According to r2SCAN, Ho3Cu4Sn4 in Immm has an E_form of -0.56 eV/atom.
According to r2SCAN, LiHfAu₄ in C2/m has an electron–phonon coupling constant times mean square phonon energy in r2SCAN of 63 meV² and a logarithmic moment ω_log of the Eliashberg spectral function at the r2SCAN level of 9.1 meV.
At the PBEsol level, Nb₆Mo₅Pt in Immm shows a calculated bandgap energy of 0.00 eV.
At the r2SCAN+U level, SrSCl in Immm shows a lattice thermal conductivity along the a axis at room temperature from the Boltzmann transport equation with r2SCAN+U of 5.40 W/(m K), a b-axis κ_L at room temperature from the phonon BTE with r2SCAN+U of 2.58 W/(m K), a r²SCAN+U Boltzmann transport lattice thermal conductivity κ_lat along [001] at room temperature of 2.81 W/(m K), a r2SCAN+U Boltzmann-transport lattice thermal conductivity κ_l along the highest-κ direction at room temperature of 5.40 W/(m K), a Λ_50 (r2SCAN+U phonon BTE, 300 K) of 22.3 nm and an average lattice thermal conductivity of the isotopically pure crystal at room temperature (BTE, r2SCAN+U) of 3.62 W/(m K).